[r²SCAN with HSE06 band edges] 3C-SiC (space group F-43m), Ga on Si's site, in the growth that favours it most (remark: further charges may be stable): defect formation energy with EF halfway between the VBM and CBM = 1.76 eV
[r²SCAN with HSE06 band edges] 6H-ZnS (space group P6_3mc), zinc vacancy, growth environment in which the defect forms most readily, lattice site 2b (1/3, 2/3, 0.83) (remark: further charges may be stable): defect formation energy with EF halfway between the VBM and CBM = 1.08 eV